First-principles data

indium(II) sulfide (InS), freestanding sheet, -1.2% uniaxial strain along the shortest lattice vector | r2SCAN meta-GGA | theoretical smallest direct gap: 2.536 eV
Cu₂H₂OS (space group No. 6), under biaxial strain of -1.6% in the (001) plane | DFT (PBE) (remark: doubtful: the gap is so narrow that the bands may be crossed or inverted) | theoretical smallest direct gap: 0.038 eV
Mg₅ZnO₆ (space group No. 12), under biaxial strain of +2% in the (001) plane | HSE06@PBE | theoretical smallest direct gap: 5.165 eV
ScAl₄BN₆ (space group No. 156), under 4.5 GPa pressure | HSEsol | theoretical smallest direct gap: 3.526 eV